Simulation summary

| compound | space group | method | energy relative to the composition-weighted average of IrTe2 and IrSe2 in their C2/m forms [meV/atom] |
|---|---|---|---|
| IrTeSe | Cm | PET-OMat-S (machine-learned potential) | 14.80 |